DFT results

Crystal; Case; Functional; Remark; Result
Fe_Hf point defect in suspended monolayer 1T-HfS2; -; r2SCAN+rVV10; "a lower bound, as the guest's own compounds aren't counted; not checked against measurements"; "formation energy when neutral (Hf-rich, with Fe from bcc Fe) 5.29 eV; formation energy when neutral (S-rich, with Fe from bcc Fe) 0.08 eV"
Ga on As's site near the interface of pseudomorphic Al0.25Ga0.75As on GaAs(001); 4.9 Å deep in Al0.25Ga0.75As from interface 1, site coordinated by 1 Al and 3 Ga; HSE06; "one site in one model; this method missed its lab check"; isotropic Ga-69 hyperfine coupling of the atom with the most spin (charge state 0) -83.8 MHz
reactant complex of the gas-phase reaction Al(CH3CH(CH3)O)(CH3)2 + SiH3NHSiH3 → Al(CH3CH(CH3)O)(N(SiH3)2)(CH3) + CH4; "singlet; second reactant: a molecular model of an imide bridge; surface modeled: silicon nitride"; PW6B95-D3(BJ)//ωB97X-D3(BJ); not checked against measurements; enthalpy at 298 K relative to the separated reactants -81.5 kJ/mol
polar orthorhombic (Pca21) ZrO2 with Al on 6.25% of the cation sites and compensating vacancies on 1.56% of the O sites; 0 GPa, Zr30Al2O63 quasirandom supercell, single configuration; r2SCAN; -; "mean static permittivity (at fixed strain) 29.7; static permittivity along the long axis a (at fixed strain) 21.2; static permittivity along b (at fixed strain) 29.5; static permittivity along the polar axis c (at fixed strain) 38.4"